DFT-r2SCAN predicts that SrBiSbSnO6 in R3, No. 146 (remark: doubtful: the cell and its end members may not have kept one structure) has an energy of mixing from SrBi2SnO6 and SrSb2SnO6 in the R3 structure of 39.13 meV/atom.